Simulation summary

Compound  Symmetry  Theory  Absorption cross section per unit volume of a small sphere in water from 400 to 700 nm [μm²/μm³]  Absorption cross section per unit volume of a small sphere in water from 700 to 1350 nm [μm²/μm³]
PdAl₅  #140  r2SCAN  7.9  3.4
Ti₂CN  #166  r2SCAN  13  14
Hf₂Rh₃In  #164  r2SCAN  12  8.8
Ba₃Ag₄Zn₄  #71  r2SCAN  33  4.7
GdRuCu  Imma  r2SCAN  13  3.9
YRhZn  Pnma  r2SCAN  14  5.1
Zr₃PdPtAuZn₃  #174  r2SCAN  15  4.7
HfRh₂P₂  #164  r2SCAN  14  7.2
Na2AgPbF6  R3  r2SCAN  1.5  19
YMg₇  #139  r2SCAN  12  3.3
LaZrP₂  #166  r2SCAN  12  13
Ta₁₀TeSe₃  #99  r²SCAN+rVV10  14  5.0
La₂Pd₂Ag  #127  r2SCAN  22  6.2
Ti₁₀BSb₆  #162  r2SCAN  15  5.6
Mg2Ir3Sn  R-3m  r2SCAN  17  4.3
Cu₃Ag  #65  r2SCAN  30  0.93
YNi₄As₂  #136  r2SCAN  21  6.7
CaNi₂Ge  #59  r2SCAN  23  4.6
Y₃Pt₂Ga₄  #12  r2SCAN  19  4.4
BaSrAu2Sb2  P-3m1  r²SCAN+rVV10  14  2.5
Ca2LaGeN  P4/mmm  r2SCAN  10  4.5
Zn2Al7  P-31m  r2SCAN  3.3  0.96
Eu₂NiH₆  #139  r2SCAN  13  24
AgIn₅O₈  #216  r2SCAN  1.7  1.9